DFT results

With ωB97M-V without VV10//ωB97X-D3(BJ), we obtain for gaseous ReCl5 (name: rhenium pentachloride) a dipole moment of 0.01 D.
Calculations on gaseous HfCp2(OEt)2 with PBE0-D3(BJ) yield a dipole moment of 0.59 D, a HOMO energy of -6.33 eV, a calculated HOMO-LUMO gap of 6.11 eV, a zero-point energy of 811.6 kJ/mol, a standard entropy at 298 K of 581 J/(mol K) and a harmonic wavenumber of the strongest infrared band of 1192 cm-1.
With PBE0-D3(BJ), we obtain for gaseous [GaCl2(OH)]2 a dipole moment of 0.00 D, a HOMO energy of -9.32 eV, a calculated HOMO-LUMO gap of 7.51 eV, a zero-point energy of 93.0 kJ/mol, a standard entropy at 298 K of 466 J/(mol K) and a harmonic wavenumber of the strongest infrared band of 930 cm-1.
Calculations on the Ti + Sn system (two neutral atoms in free space) (for the lowest state found, signed by the polarity of the tin end) with scalar-relativistic r2SCAN yield a dipole moment (2 Å apart) of -3.03 D, a dipole moment (2.2 Å apart) of -3.52 D and a dipole moment (2.4 Å apart) of -2.78 D.
With ωB97M-V without VV10//ωB97X-D3(BJ), we obtain for gaseous ZrF4(PH3) (name: tetrafluoro(phosphine)zirconium) a dipole moment of 4.31 D.
Calculations on gaseous MoH(CH2CHCH2)CpCl(CO) with ωB97X-D3(BJ) (remark: a species has a lower, rearranged form) yield a dipole moment of 5.84 D.
With scalar-relativistic r2SCAN, we obtain for an isolated pair of neutral Rh and Te atoms (lowest electronic state found, positive if the Te end is positive) a dipole moment (0.8 Å apart) of 2.52 D, a dipole moment (0.9 Å apart) of 1.76 D, a dipole moment (1 Å apart) of 1.05 D, a dipole moment (1.1 Å apart) of 0.96 D, a dipole moment (1.2 Å apart) of 0.04 D and a dipole moment (1.3 Å apart) of 0.91 D.
With PBE0-D3(BJ), we obtain for gaseous Ga(CF3)Cl2 a dipole moment of 0.27 D, a HOMO energy of -9.31 eV, a calculated HOMO-LUMO gap of 7.27 eV, a zero-point energy of 42.8 kJ/mol, a standard entropy at 298 K of 406 J/(mol K) and a harmonic wavenumber of the strongest infrared band of 1174 cm-1.
Calculations on gaseous CF3COMe (name: 1,1,1-trifluoroacetone) with ωB97M-V without VV10//ωB97X-D3(BJ) yield a dipole moment of 2.70 D and a mean static electronic polarizability of 6.44 Å³.
With PBE0-D3(BJ), we obtain for gaseous TaF3(OH)2 a dipole moment of 1.85 D, a HOMO energy of -10.32 eV, a calculated HOMO-LUMO gap of 8.40 eV, a zero-point energy of 86.8 kJ/mol, a standard entropy at 298 K of 380 J/(mol K) and a harmonic wavenumber of the strongest infrared band of 3916 cm-1.
With PBE0-D3(BJ), we obtain for gaseous Ru(iPrCp)2 a dipole moment of 0.32 D, a HOMO energy of -5.92 eV, a calculated HOMO-LUMO gap of 5.71 eV, a zero-point energy of 889.3 kJ/mol, a standard entropy at 298 K of 541 J/(mol K) and a harmonic wavenumber of the strongest infrared band of 3127 cm-1.
With ωB97M-V without VV10//ωB97X-D3(BJ), we obtain for gaseous CuBr (name: copper monobromide) a dipole moment of 5.03 D.
With ωB97M-V without VV10//ωB97X-D3(BJ), we obtain for gaseous Si(OH)2(OMe) (name: dihydroxo(methoxo)silicon) a dipole moment of 1.14 D.
Calculations on an isolated pair of neutral Na and Br atoms (lowest electronic state found, positive if the Br end is positive) with scalar-relativistic r2SCAN yield a dipole moment (1.1 Å apart) of -1.28 D, a dipole moment (1.2 Å apart) of -2.11 D, a dipole moment (1.3 Å apart) of -3.17 D, a dipole moment (1.4 Å apart) of -4.28 D, a dipole moment (1.5 Å apart) of -5.20 D and a dipole moment (1.6 Å apart) of -5.82 D.
With ωB97M-V without VV10//ωB97X-D3(BJ), we obtain for gaseous HfF3(OH) (name: trifluoro(hydroxo)hafnium) a dipole moment of 2.68 D.
Calculations on gaseous Sc(dmp)3 (dmp: 3-dimethylaminopropyl) with PBE0-D3(BJ) yield a dipole moment of 2.46 D, a HOMO energy of -4.97 eV, a calculated HOMO-LUMO gap of 4.67 eV, a zero-point energy of 1316.3 kJ/mol, a standard entropy at 298 K of 669 J/(mol K) and a harmonic wavenumber of the strongest infrared band of 2987 cm-1.
Calculations on gaseous Rh(CO)(PF3) (name: carbonyl(trifluorophosphine)rhodium) with ωB97M-V without VV10//ωB97X-D3(BJ) yield a dipole moment of 2.97 D.
Calculations on gaseous Ru(PF3)4 with PBE0-D3(BJ) yield a dipole moment of 1.32 D, a HOMO energy of -7.09 eV, a calculated HOMO-LUMO gap of 3.82 eV, a zero-point energy of 113.5 kJ/mol, a standard entropy at 298 K of 626 J/(mol K) and a harmonic wavenumber of the strongest infrared band of 910 cm-1.
Calculations on gaseous TiCl4(PH3) with PBE0-D3(BJ) yield a dipole moment of 4.15 D, a HOMO energy of -8.24 eV, a calculated HOMO-LUMO gap of 4.77 eV, a zero-point energy of 85.8 kJ/mol, a standard entropy at 298 K of 426 J/(mol K) and a harmonic wavenumber of the strongest infrared band of 471 cm-1.
Calculations on gaseous Fe(C6H6)(C4H6) (C4H6: butadiene) with PBE0-D3(BJ) yield a dipole moment of 2.05 D, a HOMO energy of -5.34 eV, a calculated HOMO-LUMO gap of 5.10 eV, a zero-point energy of 503.9 kJ/mol, a standard entropy at 298 K of 390 J/(mol K) and a harmonic wavenumber of the strongest infrared band of 3122 cm-1.
With PBE0-D3(BJ), we obtain for gaseous YCp2Cl a dipole moment of 3.42 D, a HOMO energy of -6.71 eV, a calculated HOMO-LUMO gap of 5.08 eV, a zero-point energy of 443.0 kJ/mol, a standard entropy at 298 K of 465 J/(mol K) and a harmonic wavenumber of the strongest infrared band of 801 cm-1.
With rev-vdW-DF2, we obtain for gaseous Ni(C12H28NP2Se)2 (C12H28NP2Se has SMILES CC(C)P(N=P([Se-])(C(C)C)C(C)C)C(C)C) (from the crystal with space group P21/c, 2 formula units per primitive cell) a dipole moment of 0.00 D, a lowest harmonic wavenumber of 20 cm-1, a mean Ni-Se bond length of 2.307 Å and a mean Ni-P bond length of 2.230 Å.
Calculations on gaseous BMe3(C2H4) with PBE0-D3(BJ) yield a dipole moment of 0.12 D, a HOMO energy of -7.98 eV, a calculated HOMO-LUMO gap of 7.76 eV, a zero-point energy of 432.6 kJ/mol, a standard entropy at 298 K of 438 J/(mol K) and a harmonic wavenumber of the strongest infrared band of 1326 cm-1.
Calculations on the Si + P system (two neutral atoms in free space) (for the lowest state found, signed by the polarity of the phosphorus end) with scalar-relativistic r2SCAN yield a dipole moment (0.125 Å apart) of 0.59 D, a dipole moment (0.15 Å apart) of 0.61 D, a dipole moment (0.2 Å apart) of 0.66 D, a dipole moment (0.25 Å apart) of 0.67 D, a dipole moment (0.3 Å apart) of 0.36 D and a dipole moment (0.35 Å apart) of 0.27 D.
With scalar-relativistic r2SCAN, we obtain for an isolated pair of neutral C and Xe atoms (lowest electronic state found, positive if the Xe end is positive) a dipole moment (0.15 Å apart) of -2.73 D, a dipole moment (0.2 Å apart) of -2.49 D, a dipole moment (0.25 Å apart) of -2.71 D, a dipole moment (0.3 Å apart) of -3.21 D, a dipole moment (0.35 Å apart) of -4.31 D and a dipole moment (0.4 Å apart) of 2.22 D.
Calculations on gaseous W(CO)2(NH3) (name: amminedicarbonyltungsten) with ωB97M-V without VV10//ωB97X-D3(BJ) yield a dipole moment of 10.24 D.
Calculations on gaseous NiBr2 with PBE0-D3(BJ) yield a dipole moment of 0.00 D, a HOMO energy of -8.67 eV, a calculated HOMO-LUMO gap of 4.19 eV, a zero-point energy of 4.6 kJ/mol, a standard entropy at 298 K of 305 J/(mol K) and a harmonic wavenumber of the strongest infrared band of 418 cm-1.
With rev-vdW-DF2, we obtain for gaseous Ga(acac)(Me)2 (from the crystal with space group P-1, 2 formula units per primitive cell, hypothetical packing copied from the In analogue) a dipole moment of 2.88 D, a lowest harmonic wavenumber of 23 cm-1, a mean Ga-O bond length of 1.979 Å and a mean Ga-C bond length of 1.961 Å.
Calculations on gaseous Rh(C5H6ClO2)3 (C5H6ClO2 has SMILES CC(=O)C(Cl)=C(C)[O-]) (from the crystal with space group C2/c, 2 formula units per primitive cell, hypothetical packing copied from the Fe analogue) with rev-vdW-DF2 yield a dipole moment of 0.00 D and a mean Rh-O bond length of 1.994 Å.
With PBE0-D3(BJ), we obtain for gaseous Bi(SiH3)3 a dipole moment of 0.81 D, a HOMO energy of -7.23 eV, a calculated HOMO-LUMO gap of 6.44 eV, a zero-point energy of 193.5 kJ/mol, a standard entropy at 298 K of 425 J/(mol K) and a harmonic wavenumber of the strongest infrared band of 835 cm-1.
Calculations on gaseous B(NHMe)3 (name: tris(methylamino)borane) with ωB97M-V without VV10//ωB97X-D3(BJ) yield a dipole moment of 0.54 D.
With ωB97M-V without VV10//ωB97X-D3(BJ), we obtain for gaseous Au(C2H4) (name: (ethylene)gold) a dipole moment of 3.08 D.